Calculated properties

We ran DFT-r2SCAN on CaMg₆Cu₆ [Immm, no. 71] and found that its elastic constant (C11) is 130 GPa, its elastic constant (C12) is 31.4 GPa, its elastic constant (C13) is 50.6 GPa, its elastic constant (C22) is 149 GPa, its elastic constant (C23) is 22.6 GPa and its elastic constant (C33) is 135 GPa.

When Sc₃Ga₂Ge₃ [I4cm, no. 108] is calculated with DFT-r2SCAN, the elastic constant (C11) is 157 GPa, the elastic constant (C12) is 54.9 GPa, the elastic constant (C13) is 44.7 GPa, the elastic constant (C33) is 166 GPa, the elastic constant (C44) is 35.1 GPa and the elastic constant (C66) is 30.3 GPa.

We ran DFT-r2SCAN on La4ScMg [P4/mmm] and found that its elastic constant (C11) is 49.5 GPa, its elastic constant (C12) is 6.4 GPa, its elastic constant (C13) is 25.1 GPa, its elastic constant (C33) is 37.6 GPa, its elastic constant (C44) is 33.4 GPa and its elastic constant (C66) is 21.4 GPa.

When Y8S7 [Fm-3m] is calculated with DFT-r2SCAN, the elastic constant (C11) is 205 GPa, the elastic constant (C12) is 33.3 GPa and the elastic constant (C44) is 29.0 GPa.

When RhSbTe [P213] is calculated with DFT-r2SCAN, the elastic constant (C11) is 236 GPa, the elastic constant (C12) is 52.2 GPa and the elastic constant (C44) is 62.2 GPa.

We ran DFT-r2SCAN on LaZn₂AlSi [Imm2, no. 44] and found that its elastic constant (C44) is 68.1 GPa, its elastic constant (C55) is 64.3 GPa and its elastic constant (C66) is 55.1 GPa.

We ran r2SCAN+rVV10 on Sc2Te3 [P-1] and found that its elastic constant (C11) is 79.9 GPa, its elastic constant (C12) is 22.8 GPa, its elastic constant (C13) is 25.3 GPa, its elastic constant (C22) is 80.0 GPa, its elastic constant (C23) is 25.4 GPa and its elastic constant (C33) is 73.7 GPa.

We ran DFT-r2SCAN on Sc₃Ru₂Al [P4/mmm, no. 123] and found that its elastic constant (C11) is 217 GPa, its elastic constant (C12) is 74.2 GPa, its elastic constant (C13) is 83.1 GPa, its elastic constant (C33) is 164 GPa, its elastic constant (C44) is 59.4 GPa and its elastic constant (C66) is 64.9 GPa.

When NaTbSe₂ [R3̄m, no. 166] is calculated with r2SCAN+rVV10, the elastic constant (C11) is 100 GPa, the elastic constant (C12) is 25.4 GPa, the elastic constant (C13) is 23.8 GPa, the elastic constant (C33) is 63.0 GPa, the elastic constant (C44) is 26.9 GPa and the elastic constant (C14) is 6.6 GPa.

When Sc₂Si [P4/nmm, no. 129] is calculated with DFT-r2SCAN, the elastic constant (C11) is 133 GPa, the elastic constant (C12) is 57.4 GPa, the elastic constant (C13) is 44.0 GPa, the elastic constant (C33) is 222 GPa, the elastic constant (C44) is 60.3 GPa and the elastic constant (C66) is 73.3 GPa.

When YHf₂Pt₂ [I4/mmm, no. 139] is calculated with DFT-r2SCAN, the elastic constant (C11) is 209 GPa, the elastic constant (C12) is 86.3 GPa, the elastic constant (C13) is 109 GPa, the elastic constant (C33) is 188 GPa, the elastic constant (C44) is 36.2 GPa and the elastic constant (C66) is 56.7 GPa.

We ran DFT-r2SCAN on LaAg₆Ga₂ [P4/mmm, no. 123] and found that its elastic constant (C11) is 118 GPa, its elastic constant (C12) is 59.9 GPa, its elastic constant (C13) is 84.9 GPa, its elastic constant (C33) is 105 GPa, its elastic constant (C44) is 47.6 GPa and its elastic constant (C66) is 21.7 GPa.